Task: estimate the PET-OMAD-S (machine-learned potential) result for ordered GeS0.75Se0.25 (space group R-3m) (remark: without LO-TO splitting).
Answer: highest phonon wavenumber at q = 0 (without LO–TO splitting) 249 1/cm

Task: estimate the MACE-MPA-0 (machine-learned potential) result for Mo3Ni (space group Pm-3m) (remark: without LO-TO splitting).
Answer: highest phonon wavenumber at q = 0 (without LO–TO splitting) 203 1/cm